Compound & Symmetry & System & Method & Remark & Result \\
\hline
hydroxylated α-Al2O3 (0001) facet with bridge-bonded OH at a surface concentration of 15.3/nm² & - & O atom (in a molecule with no bond to the surface; bonded to C; one of 2 alike) of intact adsorbed CoCp(CO)2, at a coverage of 0.73/nm² & r²SCAN on r²SCAN+rVV10 geometries & - & atoms-in-molecules (AIM) charge on O in the ground state -1.16 e; net Bader charge of the core-ionized oxygen atom, core-hole charge included -0.69 e; adsorbate Bader electron gain in the core-hole state (overstates charge transfer) 0.08 \\
amorphous In-Zn oxide (In:Zn = 5:1) & - & In atom (bonded to 6 O; 2.60 Å from the defect) at interstitial H (charge -1; as a hydroxyl; nearest metals In at 2.6 Å, In at 2.8 Å, In at 2.8 Å, In at 2.8 Å and In at 2.8 Å) & LAK on r²SCAN geometries & such values missed their lab check, which had only other elements; a learned potential made the glass; it may ionize in a larger cell; metals trap two of the electrons, and in HSE06 such forms are almost never as stable as charge +1; includes a lasting rearrangement of the glass; the sign means little, as η is near 1 & quadrupole coupling constant C_Q of ¹¹⁵In 215 MHz \\
β-phase Si3N4 (0001) surface with areal densities of 6.0 NH2/nm² and 6.0 NH/nm² & - & band of the scissor of NH2 bonded to Si (4 modes per cell) at the reacting site before the step Ru(chd)(CO)3 → Ru(chd)(CO)2* + CO (chd = 1,3-cyclohexadiene), 1.5 nm² per periodic cell & DFT-PBEsol & not checked against measurements & IR band intensity per simulation cell (electric field along the surface normal) 120 km/mol \\
amorphous Al2O3 on amorphous In3GaZn2O8 & - & In atom (bonded to 4 O at 2.09 to 2.15 Å and 1 F at 2.24 Å; bonded to the added F; 0.7 Å into the amorphous Al2O3 from the interface) at an O vacancy with added F (charge +1; 1.2 Å into the amorphous In3GaZn2O8 from the interface) in a stack & DFT-HSE06 & one small model of the interface & ground-state intrinsic atomic orbital (IAO) charge on the indium atom 1.35 e \\
amorphous In-Ga-Zn oxide (In:Ga:Zn = 2:3:1) & - & O atom (neighbours Ga at 1.84 Å (which has 4 O), Ga at 1.91 Å (5 O), In at 2.22 Å (5 O); 2.49 Å from the defect) at an O vacancy (charge 0; the missing O was bonded to 1 In and 2 Ga; nearest metals Ga at 1.5 Å, In at 1.9 Å, Ga at 2.4 Å, Ga at 3.3 Å and Ga at 3.7 Å) & HSE06 on r²SCAN geometries & such values missed their lab check; a learned potential made the glass & ¹⁷O quadrupolar coupling constant C_Q 5.48 MHz; quadrupolar asymmetry parameter η_Q 0.01 \\
monoclinic HfO2 & P21/c & Mg on Hf's site next to a vacancy of O, on the O site with 4 Hf neighbours at a mean 2.20 Å, net spin 1 μB at charge -1 and 0 μB at charge -2, in a metastable form at charge -1 & DFT-HSE06 & such energies were too low in their lab check & vertical optical emission energy, conduction band to defect, charge -1 before capture 0.41 eV; vertical electron photoionization energy of the defect in charge state -2 2.41 eV \\
4H-SiC & P63mc & Al on Si's site next to interstitial O, in its lowest form at each charge & DD-r²SCAN & not checked against measurements & relaxation volume of the defect with charge +1, electron chemical potential at the VBM 12.5 Å3; relaxation volume at charge +1, Fermi level at the bottom of the conduction band 13.0 Å3; slope of defect formation energy vs. (001) biaxial tensile strain, charge state +1, Fermi level at VBM -324 meV/%; dE_f/dε for uniaxial stress ∥ [100] (ε > 0 in tension, q = +1, E_F = E_VBM, min. over orientations) -147 meV/%; maximum strain derivative of the defect formation energy over orientations, uniaxial tension along [100], charge state +1, Fermi level at the VBM -94 meV/% \\
amorphous Ga-Zn oxide (Ga:Zn = 1:2) & - & O atom (of a hydroxyl; neighbours Ga at 1.92 Å (which has 4 O), Zn at 2.01 Å (4 O), Zn at 2.28 Å (5 O); H at 1.025 Å; 1.02 Å from the defect) at interstitial H (charge +1; as a hydroxyl; nearest metals Ga at 2.2 Å, Ga at 2.4 Å, Zn at 2.5 Å, Zn at 2.7 Å and Zn at 2.9 Å), 1 eV broadening, energy scale calibrated to ZnO's measured peak & r²SCAN with half a core hole & not checked against measurements; a learned potential made the glass & X-ray absorption cross-section σ at O K-edge peak 1 of 2 1.14 Mb; peak absorption cross section at the oxygen K edge (2nd peak out of 2) 1.38 Mb \\
HI adsorbed on Mo(110) precovered with 2.7 CH2CHCH2 per nm² & - & 1.12 nm² cell & rev-vdW-DF2 & this method missed its lab check on clean surfaces; an adsorbed state may be short-lived & shift in adsorption energy vs. the clean surface (positive if weaker) 0.11 eV \\
a single Pb adatom on bare β-Mo2N(001) & - & - & transition-state theory on r²SCAN+rVV10 with rev-vdW-DF2's prefactor & this method missed its lab check on barriers; the slab's magnetism may be an artefact & Γ_hop per path in the easiest direction at 25 °C 0.0024 s⁻¹; Γ_hop per path in the easiest direction at 100 °C 2.5 s⁻¹; Γ_hop per path in the easiest direction at 250 °C 6600 s⁻¹; Γ_hop per path in the easiest direction at 400 °C 520000 s⁻¹ \\
zinc-blende GaSb & F-43m & Si on Sb's site, charge -1 & DFT-r2SCAN & such values missed their lab check, which had only other elements; one k-point can split like atoms by about 0.3 eV & initial-state Ga 2p BE shift vs. the perfect crystal (avg. of 4 atoms, 2.4 Å from defect center) -0.45 eV; initial-state Sb 3d BE shift vs. the perfect crystal (avg. of 12 atoms, 4.3 Å from defect center) -0.22 eV \\
low quartz (silicon(IV) oxide) & - & Al_Si–Sn_Si pair, total magnetic moment 0 μB for q = -1 and 1 μB for q = -2 & DFT-HSE06 & the same atoms are lower as another defect; the pair isn't bound at some charges & E(-1/-2) - E_VBM 7.31 eV; E_CBM - E(-1/-2) 0.51 eV \\